Computed values

DFT-PBEsol run on tetragonal MgIn₂GeO₆ (P4/mmm) finished: density of states within about 0.2 eV of the Fermi level = 0.272 states/eV per atom
GFN1-xTB (tight binding) run on tetragonal SnSi₉ (I4̄m2) finished: hole mass (harmonic mean over directions) = 0.250 m_e, shear modulus (Hill average) = 40.39 GPa, Young's modulus (Hill average) = 104.0 GPa, elastic constant C11 = 144.3 GPa, elastic constant C12 = 37.90 GPa
DFT-PBEsol run on FeAl2 (I4/mmm), on the lattice of RuAl2 finished: mean Fermi velocity = 1.853 10⁵ m/s, shear modulus (Hill average) = 81.32 GPa, Young's modulus (Hill average) = 193.5 GPa, elastic constant C11 = 170.4 GPa, elastic constant C12 = 57.23 GPa, elastic constant C13 = 76.94 GPa
DFT-r2SCAN run on monoclinic NbVMoO₈ (Cm), under uniaxial strain of +2% in the [001] direction finished: hole mass (harmonic mean over directions) = 2.126 m_e, energy relative to the unstrained cell = 1.528 meV/atom, uniaxial stress, positive in tension = 2.050 GPa